TiSnZrS$_{3}$Se$_{3}$ [R3, no. 146] by HSE06+D3(BJ) → computed smallest direct gap 1.322 eV
Ga$_{7}$N$_{3}$As$_{3}$Sb [Imm2, no. 44], -1% uniaxial strain along [100] by DFT (PBEsol) → energy relative to the unstrained cell 0.798 meV/atom, uniaxial stress, positive in tension -1.433 GPa